First-principles data

## Ag₁₅BiAl₁₆Te₈S₂₄ in P1
r2SCANh results
volume: 24 Å³ per atom

## Nd₇Sc₈ThO₂₄ in Pm
r²SCAN results
remark: 4f moments left out; the magnetic order is undecided
maximum local magnetic moment: 0.13 Bohr magnetons
magnetization: 0.02 T
absolute DOS spin polarization at EF: 46 %

## LaPt₃Be₂ in P6/mmm
r²SCAN results
incompressibility: 165 GPa

## C1b MnRhSb
r²SCAN results
remark: the magnetic order is undecided
magnetization: 0.76 T
absolute DOS spin polarization at EF: 5 %
energy advantage of parallel spin alignment over the best alternative arrangement: 3 meV per magnetic atom
lab value: saturation moment per atom 1.21 μB (C1_b half-Heusler)

## Ba₈MgMn₂Pd₈Zn in P2/m
r2SCAN+rVV10 results
maximum local magnetic moment: 4.12 Bohr magnetons
magnetization: 0.00 T
absolute DOS spin polarization at EF: 0.00 %
energy advantage of parallel spin alignment over the best alternative arrangement: -41 meV per magnetic atom

## Sc₃NbO in Pm3̄m
r²SCAN results
shear modulus of elasticity: 51 GPa
Young's modulus: 132 GPa

## Fe₂CoSn(100) surface in Cmcm
r²SCAN results
E_vac − EF: 4.3 eV

## Ag₈Ru₈O₂₇ in P1
r²SCAN results
computed band gap: 0.0 eV

## LiAc₂I₃ in I4/mmm
r²SCAN results
volume: 38 Å³ per atom

## Ti₂Ir(103) surface in I4/mmm
r²SCAN results
E_vac − EF: 4.5 eV

## LiIn₂SbN₄ in Pmn2₁
r2SCAN+rVV10 results
ΔHf: -0.1 eV per atom

## Ba₄Cu₃O₆(CO₃) in Imm2
r2SCAN+U results
decomposition energy ΔEd (compound minus competing phases): 44 meV/atom